Compound & System & Method & Remark & Adsorption energy E$_{ads}$ (negative = bound) [eV] & Adsorption energy relative to that on the clean surface (positive = destabilized) [eV] \\
\hline
Ru(CH2CHCHCH2)(PhEt) adsorbed on Ru(0001) precovered with 1.3 PhEt per nm² & 1.59 nm² cell, PhEt: ethylbenzene & r2SCAN+rVV10//rev-vdW-DF2 & the same calculation in rev-vdW-DF2 missed its lab check on clean surfaces & -3.02 & 0.89 \\